B12PbSn in P4/mmm, no. 123
functional: PET-MAD-S 1.6 (machine-learned potential)
Hill-averaged shear modulus G_H: 80.39 GPa
VRH Young's modulus: 206.4 GPa
C11: 388.8 GPa
C12: 42.84 GPa
C13: 44.73 GPa
C33: 388.3 GPa